DFT results

With r2SCAN on HSE06 geometries, we obtain for La on Zr's site next to Ta on Zr's site in monoclinic ZrO2 (P21/c) (charge -1, spin 1/2, about C1 symmetry, nucleus: Zr with 7 O at 2.02 to 2.29 Å, 3.96 Å from the atom with the most spin) (remark: hardly checked against measurements for such a metal; the isotropic part lacks core polarization; in a test radical the isotropic part was over 25% off the all-electron value) a ⁹¹Zr anisotropic hyperfine coupling constant b (A∥ = a + 2b) of 1.14 MHz.